| Compound | System | Theory | Remark | 0 K thermochemical limit for the reaction [eV] |
|---|---|---|---|---|
| dissociative (e,2e) reaction of gas-phase NO<sub>3</sub> leading to neutral NO<sub>2</sub> and the O⁺ ion | parent molecule: the neutral radical of the nitrato ligand | PBE0-D3(BJ)//ωB97X-D3(BJ) | not checked against measurements | 16.05 |
| dissociative electron attachment to gas-phase SbOCl<sub>2</sub> yielding Cl⁻ and SbOCl | - | PBE0-D3(BJ)//ωB97X-D3(BJ) | not checked against measurements | -1.61 |
| gas-phase dissociative ionization e⁻ + Zr(NH2)(NMe2)2 → Zr(NMe2)2 + NH2⁺ + 2 e⁻ | - | PBE0-D3(BJ)//ωB97X-D3(BJ) | not checked against measurements; a ground state's spin is unsure | 15.47 |
| Cl⁻ formation from gaseous SiCl<sub>2</sub>I by electron-induced ion-pair dissociation, leaving SiClI⁺ | - | r²SCAN-D4//ωB97X-D3(BJ) | not checked against measurements | 8.45 |